{"compound": "CdPaPuO6", "space_group": "P42nm", "method": "r2SCAN", "E_form [eV atom⁻¹]": -2.93}
{"compound": "tetragonal Sr2PdAl4Si3", "space_group": "P-4m2, No. 115", "method": "r2SCAN", "E_form [eV atom⁻¹]": -0.41}
{"compound": "monoclinic K2AcSbTe4", "space_group": "P2/m, No. 10", "method": "r2SCAN+rVV10", "E_form [eV atom⁻¹]": -1.16}
{"compound": "triclinic KPbFe2I8", "space_group": "P1, No. 1", "method": "r2SCAN+U+rVV10", "E_form [eV atom⁻¹]": -0.61}
{"compound": "monoclinic TlPuVO6", "space_group": "C2, No. 5", "method": "r2SCAN", "E_form [eV atom⁻¹]": -2.36}
{"compound": "rhombohedral Rb4MgAs2", "space_group": "R-3m, No. 166", "method": "r2SCAN+rVV10", "E_form [eV atom⁻¹]": -0.52}
{"compound": "NaLiZn2F6", "space_group": "C2/c", "method": "r2SCAN", "E_form [eV atom⁻¹]": -2.71}
{"compound": "In5Ga6Sn", "space_group": "C2/m", "method": "r2SCAN", "E_form [eV atom⁻¹]": 0.12}
{"compound": "tetragonal Y2Pd2Bi", "space_group": "P4/mbm, No. 127", "method": "r2SCAN", "E_form [eV atom⁻¹]": -0.93}
{"compound": "orthorhombic Ra2La2Fe4O11", "space_group": "Cmmm, No. 65", "method": "r2SCAN+U", "E_form [eV atom⁻¹]": -2.58}
{"compound": "tetragonal Pb2Cu(OH)4Cl2", "space_group": "P4mm, No. 99", "method": "r2SCAN+U+rVV10", "E_form [eV atom⁻¹]": -1.19}
{"compound": "orthorhombic YSc2RhGa3Ge2", "space_group": "Amm2, No. 38", "method": "r2SCAN", "E_form [eV atom⁻¹]": -0.86}